Simulation summary

Crystal; Symmetry; Functional; Electron effective mass m* [m_e]
magnesium hafnate; R-3, No. 148; HSEsol; 1.86